{"compound": "a-InGaO (In:Ga = 1:5)", "system": "12 In atoms, defect-free, melt-quenched sample 7", "method": "r2SCAN meta-GGA", "remark": "such values missed their lab check, which had only other elements; a learned potential made the glass", "mean size of the quadrupole coupling C_Q of ¹¹⁵In (over all) [MHz]": 209, "mean size of the quadrupole coupling C_Q of ¹¹⁵In (over the 4 bonded to 5 O) [MHz]": 199, "mean size of the quadrupole coupling C_Q of ¹¹⁵In (over the 6 bonded to 6 O) [MHz]": 180}